Simulation summary

amorphous InGaZnO4 (cooled at 270 K/ps), O atom (neighbours Ga at 1.83 Å (which has 4 O), In at 2.10 Å (5 O), In at 2.30 Å (5 O)), defect-free, quenched sample 3 by r2SCAN (remark: not checked against measurements; a learned potential made the glass) → initial-state contribution to the O 1s binding energy shift from the average over O atoms in the defect-free film -0.15 eV